Simulation summary

1. C16H16BrF3O2 in P21: HSE06 calculated band gap 4.08 eV
2. Ba2FeO5Y in P21/c: HSE06 calculated band gap 4.39 eV
3. ErK3O6Tb2 in C2/m: HSE06 (remark: 4f levels left out) calculated band gap 5.52 eV
4. LaY3Al8 in R3m: r2SCAN calculated band gap 0.00 eV
5. C10H8AuCl2N3O3 in C2/c: r2SCAN+rVV10 calculated band gap 1.29 eV
6. Ag2CeS4Tl2 in C2/m: r2SCAN+rVV10 calculated band gap 0.75 eV
7. C16H8O8Th in C2/c: r2SCAN+rVV10 calculated band gap 3.15 eV
8. KFeO2 (potassium ferrite) in Pbca: HSE06 calculated band gap 4.73 eV